Relaxed structures from a DFT study of the reaction Si2Cl6(g) + H* → SiCl3* + SiHCl3(g) (exchange with a surface group; the two bonds swap partners) at a surface Ge atom on H-covered Ge(110)

They can include metastable forms and reference structures, such as a clean host or a free molecule. Learned potentials proposed many of the starting structures, and made any amorphous part.

A slab (Cl6Ge60H24Si2), relaxed in r2SCAN+rVV10 with the first 24 atoms held:
92
Lattice="12.0007 0 0 0 11.3144 0 0 0 30" pbc="T T F"
H 0 0.889 6
H 4 0.889 6
H 8.001 0.889 6
H 2 3.354 6
H 6 3.354 6
H 10.001 3.354 6
H 0 6.546 6
H 4 6.546 6
H 8.001 6.546 6
H 2 9.011 6
H 6 9.011 6
H 10.001 9.011 6
Ge 0 0 7.257
Ge 4 0 7.257
Ge 8.001 0 7.257
Ge 2 4.243 7.257
Ge 6 4.243 7.257
Ge 10.001 4.243 7.257
Ge 0 5.657 7.257
Ge 4 5.657 7.257
Ge 8.001 5.657 7.257
Ge 2 9.9 7.257
Ge 6 9.9 7.257
Ge 10.001 9.9 7.257
Ge 0.001 1.415 9.236
Ge 4 1.415 9.239
Ge 7.999 1.415 9.236
Ge 2.001 2.827 9.237
Ge 5.999 2.827 9.237
Ge 10 2.825 9.234
Ge 0.001 7.074 9.234
Ge 4 7.071 9.239
Ge 8 7.074 9.233
Ge 2.002 8.485 9.237
Ge 5.998 8.485 9.236
Ge 10.001 8.486 9.237
Ge 0.003 0.001 11.229
Ge 4 0.006 11.236
Ge 7.996 0.001 11.228
Ge 2.001 4.24 11.231
Ge 5.999 4.24 11.231
Ge 10 4.24 11.224
Ge 0 5.655 11.221
Ge 4 5.657 11.233
Ge 8 5.655 11.219
Ge 2.003 9.899 11.229
Ge 5.996 9.899 11.228
Ge 10 9.905 11.226
Ge 0.003 1.415 13.223
Ge 4.001 1.415 13.24
Ge 7.996 1.414 13.222
Ge 2.001 2.835 13.232
Ge 6 2.836 13.233
Ge 9.999 2.821 13.213
Ge 3.999 7.066 13.232
Ge 8.001 7.073 13.204
Ge 11.998 7.073 13.207
Ge 2 8.483 13.221
Ge 5.999 8.482 13.219
Ge 10 8.488 13.215
Ge 1.989 4.269 15.208
Ge 6.009 4.268 15.21
Ge 9.998 4.252 15.179
Ge 3.999 5.642 15.217
Ge 8.011 5.649 15.175
Ge 11.985 5.647 15.176
Ge 1.996 9.906 15.197
Ge 6.008 9.905 15.194
Ge 10.002 9.913 15.191
Ge 0.001 11.297 15.193
Ge 4.002 11.284 15.209
Ge 8.002 11.296 15.192
H -0.001 0.877 16.448
H 8 0.877 16.447
H 1.962 3.359 16.45
H 9.998 3.365 16.439
H 8.053 6.573 16.406
H 11.94 6.562 16.412
H 1.98 8.998 16.441
H 6.03 8.994 16.437
H 10.002 9.016 16.445
H 4.003 0.864 16.467
H 6.03 3.361 16.454
H 4.001 6.556 16.461
Cl 1.559 6.843 18.743
Cl 6.434 5.993 18.751
Cl 3.857 3.909 18.855
Cl 4.124 8.948 18.863
Si 4.733 5.509 19.756
Si 3.252 7.34 19.755
Cl 5.21 5.016 21.671
Cl 2.764 7.827 21.668

A slab (Cl6Ge60H24Si2), relaxed in r2SCAN+rVV10 with the first 24 atoms held:
92
Lattice="12.0007 0 0 0 11.3144 0 0 0 30" pbc="T T F"
H 0 0.889 6
H 4 0.889 6
H 8.001 0.889 6
H 2 3.354 6
H 6 3.354 6
H 10.001 3.354 6
H 0 6.546 6
H 4 6.546 6
H 8.001 6.546 6
H 2 9.011 6
H 6 9.011 6
H 10.001 9.011 6
Ge 0 0 7.257
Ge 4 0 7.257
Ge 8.001 0 7.257
Ge 2 4.243 7.257
Ge 6 4.243 7.257
Ge 10.001 4.243 7.257
Ge 0 5.657 7.257
Ge 4 5.657 7.257
Ge 8.001 5.657 7.257
Ge 2 9.9 7.257
Ge 6 9.9 7.257
Ge 10.001 9.9 7.257
Ge 0 1.415 9.237
Ge 3.999 1.415 9.237
Ge 7.999 1.414 9.237
Ge 2 2.827 9.236
Ge 6 2.826 9.235
Ge 10 2.826 9.237
Ge 0 7.073 9.236
Ge 4 7.073 9.236
Ge 8 7.074 9.235
Ge 2 8.485 9.237
Ge 5.999 8.485 9.237
Ge 10 8.485 9.236
Ge 0.001 0 11.23
Ge 3.999 0.003 11.232
Ge 7.999 -0.001 11.229
Ge 1.999 4.241 11.228
Ge 6 4.241 11.225
Ge 10 4.241 11.229
Ge -0.001 5.657 11.225
Ge 4 5.655 11.226
Ge 8 5.657 11.225
Ge 2.001 9.898 11.23
Ge 5.998 9.898 11.231
Ge 10 9.901 11.227
Ge 0.001 1.414 13.224
Ge 4 1.418 13.226
Ge 7.998 1.412 13.224
Ge 1.998 2.833 13.226
Ge 6.002 2.831 13.22
Ge 9.999 2.825 13.223
Ge 3.999 7.061 13.224
Ge 8 7.073 13.216
Ge 11.998 7.073 13.216
Ge 2.002 8.48 13.222
Ge 5.996 8.481 13.224
Ge 9.999 8.487 13.219
Ge 1.992 4.263 15.201
Ge 6.008 4.256 15.196
Ge 10 4.258 15.192
Ge 4.002 5.634 15.202
Ge 8.004 5.646 15.188
Ge 11.994 5.648 15.188
Ge 2 9.911 15.194
Ge 5.998 9.91 15.199
Ge 10 9.913 15.194
Ge 0 11.296 15.195
Ge 3.999 11.298 15.197
Ge 7.998 11.295 15.196
H 0.002 0.877 16.449
H 6.032 3.342 16.433
H 1.969 3.357 16.446
H 10 3.367 16.449
H 4.008 6.553 16.436
H 8.015 6.553 16.433
H 11.977 6.554 16.434
H 2 9.012 16.447
H 10.001 9.014 16.446
H 3.997 0.879 16.452
H 7.997 0.876 16.45
H 5.996 9.011 16.452
Cl 4.009 3.226 18.77
Cl 6.08 5.832 18.799
Cl 1.968 6.791 18.762
Si 4.706 4.785 19.877
Si 2.92 6.165 20.447
Cl 3.612 7.774 21.479
Cl 5.574 4.084 21.578
Cl 1.621 5.111 21.604

A slab (Cl6Ge60H24Si2), relaxed in r2SCAN+rVV10 with the first 24 atoms held:
92
Lattice="12.0007 0 0 0 11.3144 0 0 0 30" pbc="T T F"
H 0 0.889 6
H 4 0.889 6
H 8.001 0.889 6
H 2 3.354 6
H 6 3.354 6
H 10.001 3.354 6
H 0 6.546 6
H 4 6.546 6
H 8.001 6.546 6
H 2 9.011 6
H 6 9.011 6
H 10.001 9.011 6
Ge 0 0 7.257
Ge 4 0 7.257
Ge 8.001 0 7.257
Ge 2 4.243 7.257
Ge 6 4.243 7.257
Ge 10.001 4.243 7.257
Ge 0 5.657 7.257
Ge 4 5.657 7.257
Ge 8.001 5.657 7.257
Ge 2 9.9 7.257
Ge 6 9.9 7.257
Ge 10.001 9.9 7.257
Ge 0 1.415 9.236
Ge 4 1.415 9.237
Ge 8 1.415 9.237
Ge 2 2.827 9.235
Ge 6.001 2.827 9.235
Ge 10.001 2.827 9.236
Ge 0 7.073 9.236
Ge 4 7.073 9.236
Ge 8.001 7.074 9.235
Ge 2.001 8.485 9.236
Ge 6 8.485 9.237
Ge 10.001 8.485 9.236
Ge 0.001 0 11.228
Ge 4.001 0.002 11.231
Ge 7.999 0 11.229
Ge 2 4.242 11.225
Ge 6.001 4.242 11.225
Ge 10 4.242 11.228
Ge 0 5.658 11.227
Ge 4.001 5.657 11.226
Ge 8.001 5.658 11.225
Ge 2.002 9.899 11.229
Ge 5.999 9.898 11.231
Ge 10.001 9.901 11.227
Ge 0.001 1.416 13.22
Ge 4.002 1.419 13.224
Ge 7.999 1.414 13.223
Ge 2 2.831 13.218
Ge 6.003 2.833 13.221
Ge 10 2.827 13.221
Ge -0.001 7.074 13.219
Ge 4 7.061 13.226
Ge 8.002 7.074 13.216
Ge 2.003 8.482 13.221
Ge 5.997 8.482 13.225
Ge 10.001 8.488 13.219
Ge 1.992 4.256 15.193
Ge 6.01 4.259 15.197
Ge 10.001 4.259 15.192
Ge 4 5.63 15.202
Ge 8.006 5.648 15.188
Ge 11.997 5.646 15.191
Ge 2.001 9.917 15.19
Ge 5.999 9.912 15.198
Ge 10.002 9.916 15.193
Ge 0.001 11.301 15.192
Ge 4.001 11.301 15.196
Ge 7.999 11.297 15.196
H 0.004 0.881 16.447
H 8 0.879 16.45
H 1.963 3.342 16.431
H 6.035 3.346 16.436
H 10 3.366 16.448
H 3.998 6.544 16.44
H 11.992 6.542 16.444
H 8.018 6.556 16.433
H 1.999 9.019 16.442
H 10.007 9.018 16.446
H 4 0.883 16.451
H 5.997 9.015 16.453
Cl 3.941 3.44 18.734
Cl 6.092 5.977 18.841
Cl 2.119 7.179 18.835
Si 4.689 4.938 19.889
Si 2.945 6.354 20.502
Cl 1.538 5.269 21.491
Cl 5.537 4.153 21.563
Cl 3.657 7.825 21.713

A slab (Cl3Ge60H23Si), relaxed in r2SCAN+rVV10 with the first 24 atoms held:
87
Lattice="12.0007 0 0 0 11.3144 0 0 0 30" pbc="T T F"
H 0 0.889 6
H 4 0.889 6
H 8.001 0.889 6
H 2 3.354 6
H 6 3.354 6
H 10.001 3.354 6
H 0 6.546 6
H 4 6.546 6
H 8.001 6.546 6
H 2 9.011 6
H 6 9.011 6
H 10.001 9.011 6
Ge 0 0 7.257
Ge 4 0 7.257
Ge 8.001 0 7.257
Ge 2 4.243 7.257
Ge 6 4.243 7.257
Ge 10.001 4.243 7.257
Ge 0 5.657 7.257
Ge 4 5.657 7.257
Ge 8.001 5.657 7.257
Ge 2 9.9 7.257
Ge 6 9.9 7.257
Ge 10.001 9.9 7.257
Ge 0.003 1.415 9.237
Ge 4 1.414 9.235
Ge 7.997 1.415 9.236
Ge 2.003 2.83 9.234
Ge 5.997 2.83 9.234
Ge 10.001 2.827 9.235
Ge 0.001 7.075 9.231
Ge 7.999 7.075 9.231
Ge 2.003 8.482 9.235
Ge 5.998 8.482 9.235
Ge 10.001 8.481 9.231
Ge 4 7.067 9.257
Ge 1.998 4.252 11.221
Ge 6.002 4.252 11.22
Ge 10 4.252 11.217
Ge 0 5.667 11.223
Ge 8 5.667 11.223
Ge 2.006 9.888 11.229
Ge 5.994 9.889 11.229
Ge 10.001 9.892 11.221
Ge 0.001 11.302 11.221
Ge 4 11.311 11.224
Ge 7.999 11.302 11.22
Ge 4 5.667 11.281
Ge 4 1.424 13.203
Ge 8.01 1.41 13.2
Ge 11.991 1.411 13.201
Ge 1.989 2.817 13.187
Ge 6.011 2.817 13.186
Ge 10 2.829 13.196
Ge 8.002 7.074 13.222
Ge 11.999 7.074 13.222
Ge 1.993 8.496 13.244
Ge 6.008 8.496 13.244
Ge 10.001 8.49 13.222
Ge 4 7.087 13.313
Ge 4 0.018 15.184
Ge 8.012 0.01 15.186
Ge 11.99 0.009 15.187
Ge 1.968 4.21 15.175
Ge 6.032 4.209 15.173
Ge 10.001 4.242 15.173
Ge 8.008 5.63 15.18
Ge 11.993 5.631 15.18
Ge 10 9.926 15.191
Ge 1.995 9.959 15.19
Ge 6.006 9.959 15.189
Ge 4.001 5.567 15.273
H 4.001 0.925 16.43
H 8.022 0.916 16.431
H 11.979 0.915 16.432
H 1.921 3.29 16.406
H 6.08 3.289 16.404
H 10.002 3.345 16.425
H 8.02 6.518 16.436
H 11.977 6.519 16.435
H 10 9.033 16.446
H 1.997 9.073 16.443
H 6.007 9.075 16.443
Si 3.998 6.098 17.607
Cl 2.342 7.077 18.307
Cl 5.645 7.092 18.312
Cl 4.006 4.265 18.538
